Q: What does r2SCAN give for PaNSe (space group P4/nmm)?
A: The net magnetic moment is 0.00 μB/atom.

Task: estimate the r²SCAN+U result for lutetium cobaltite (space group Cmcm).
Answer: net magnetic moment 0.00 μB/atom

Task: estimate the r2SCAN result for LiEuAlF6 (space group P-31c) (remark: the magnetic order is undecided).
Answer: net magnetic moment 0.78 μB/atom

Task: estimate the PBE result for Ti3TaNb6 (space group P4mm).
Answer: net magnetic moment 0.00 μB/atom